Calculated properties

When the (11-20) surface of BaZnAl2 (space group R-3m) (6.5 Å film) is calculated with r2SCAN, the mean distance to the nearest neighbour is 2.830 Å, the distance between the film's outermost nuclei is 4.880 Å and the shortest distance between two atoms is 2.569 Å.
When a (110) slab of monoclinic intermetallic Fe3Ni7 (space group C2/m) (d_slab = 13.4 Å) is calculated with r2SCAN, the net moment is 1.44 μB per atom.
When the (101) surface of FeIn2Se4 (space group I-42m) (15.4 Å film) is calculated with r²SCAN+rVV10, the largest spin moment on one atom is 3.435 μB.
We ran PBEsol on a (100) slab of tetragonal uranium iridium silicide UIrSi3 (space group I4mm) (d_slab = 6.2 Å) and found that its mean distance to the nearest neighbour is 2.455 Å, its distance between the film's outermost nuclei is 4.366 Å and its shortest distance between two atoms is 2.261 Å.
We ran r2SCAN on neutral antisite tin on the tungsten sublattice (Sn_W) in monoclinic W2Sn2S7Se (space group Cm) (vs. pure elements, 36 atoms/cell) (remark: doubtful: a reported test of magnetic order or of stability may not show what is said of it) and found that its defect formation energy is 0.28 eV.
We ran vdW-DF-C09 on a neutral La interstitial in La2YPt2 (space group P4/mbm) (30-atom cell) and found that its density of states within about 0.4 eV of the Fermi level is 0.912 states/eV per atom.
We ran PET-OMAD-S (machine-learned potential) on MgSc2Au4In (space group R-3m) and found that its energy of formation is -0.72 eV per atom.
We ran r²SCAN+SOC on a (101) slab of tetragonal intermetallic SrRhGa (space group P4/nmm) (d_slab = 3.7 Å) and found that its work function is 3.17 eV.